Within HSE06, In2Ga3P3As2 (R3m) is found to have a theoretical smallest valence-to-conduction band gap at the same k-point of 0.974 eV. InAlN$_{2}$ (Pmn2$_{1}$) was studied in r2SCAN+D3(BJ)+SOC, where its theoretical smallest valence-to-conduction band gap at the same k-point equals 1.516 eV. Experiment gives Al0.5In0.5N (alloy, wurtzite, P63mc) an optical gap of 2.56 eV (film, sputtered on sapphire, degenerate n-type 10^20-10^21 cm-3, Burstein-Moss shifted). ScAlN2 (P4/mmm) (+1.6% biaxial strain in the (001) plane) was studied in PBEsol, where its theoretical smallest valence-to-conduction band gap at the same k-point equals 0.622 eV. Within QSGW, ZnY$_{2}$GeO$_{6}$ (R-3) is found to have a theoretical smallest valence-to-conduction band gap at the same k-point of 7.226 eV. Ca$_{4}$AsP$_{11}$ (P1) (+2% biaxial strain in the (100) plane, other dimensions held) was studied in HSE06, where its theoretical smallest valence-to-conduction band gap at the same k-point equals 1.952 eV. MgIn2GeN4 (I-42m) (-1.5% biaxial strain in the (100) plane, other dimensions held) was studied in HSE06, where its theoretical smallest valence-to-conduction band gap at the same k-point equals 2.114 eV, its strain energy E$_{s}$ equals 6.550 meV per atom and its average in-plane stress (σ$_{xx}$ + σ$_{yy}$)/2 (tensile > 0) equals -5.341 GPa. TlLi$_{2}$AsSe$_{4}$ (I$\bar{4}$2m) was studied in LC-ωPBE, where its theoretical smallest valence-to-conduction band gap at the same k-point equals 6.255 eV. Within AK13, Cd$_{3}$Zn$_{4}$Se$_{7}$ (R3m) is found to have a theoretical smallest valence-to-conduction band gap at the same k-point of 2.109 eV. KAs4O6I (P6/mmm) was studied in PBEsol, where its theoretical smallest valence-to-conduction band gap at the same k-point equals 2.916 eV. TlSbF$_{6}$ (R-3m) was studied in DD-RSH-CAM, where its theoretical smallest valence-to-conduction band gap at the same k-point equals 8.155 eV. MgZn$_{2}$S$_{3}$ (P3m1) was studied in r2SCAN, where its theoretical smallest valence-to-conduction band gap at the same k-point equals 2.921 eV. CuAlI$_{4}$ (I-4) was studied in DD-RSH-CAM, where its theoretical smallest valence-to-conduction band gap at the same k-point equals 5.121 eV. Within HSE06, Sc$_{2}$InGaN$_{4}$ (P3m1) (-0.8% uniaxial strain along [0001]) is found to have a theoretical smallest valence-to-conduction band gap at the same k-point of 2.479 eV. Within r2SCAN+rVV10, HfTi$_{2}$O$_{6}$ (Cm) is found to have a theoretical smallest valence-to-conduction band gap at the same k-point of 2.837 eV. pyrite FeS$_{2}$ (at 5 GPa) was studied in PBEsol, where its theoretical smallest valence-to-conduction band gap at the same k-point equals 0.291 eV. Within AK13, Cd$_{4}$ZnS$_{4}$Se (R3m) (+2.4% biaxial strain in the (0001) plane) is found to have a theoretical smallest valence-to-conduction band gap at the same k-point of 2.527 eV.